DFT results

zinc-blende AlN, substitutional zinc impurity at the aluminum site, sublattice concentration 1/27 by PBEsol+U+D4 → net magnetic moment of the simulation cell (spin only) 0.999 μ_B, maximum local spin moment 0.117 μ_B
Cu3 Mo2 O9 (P1̄), substitutional hydrogen impurity at the oxygen site (site 3 of 9), sublattice concentration 1/18 by DFT (r2SCAN) (remark: doubtful) → net magnetic moment of the simulation cell (spin only) 5 μ_B